Formula; Symmetry; Functional; Remark; Result
Cs4Cu3Ag; Pmm2; PBEsol; -; Debye temperature from elastic wave velocities 104.1 K
orthorhombic AuAgLa2; Amm2; vdW-DF-C09; doubtful: it includes the strain energy of another functional's geometry; formation energy from the elements -0.48 eV atom⁻¹